| Compound | Space group | System | Method | WF [eV] |
|---|---|---|---|---|
| ordered W₀.₅Mo₀.₅Si₂ | - | (100) surface slab, ~8 Å thick ({001} of the parent tetragonal lattice), outermost Si replaced by As | PW91 | 4.7 |
| TiRuNiAl | P4mm | (1 1 0) surface, thickness t = 6.4 Å | r2SCAN | 4.6 |
| Sr₂VO₄ | - | (001) surface slab, thickness ≈ 13 Å, Pb substituted for the outermost Sr | LDA | 3.1 |
| TiNbAlC | P6₃mc | (11-20) surface, thickness t = 6.2 Å | PBE | 3.4 |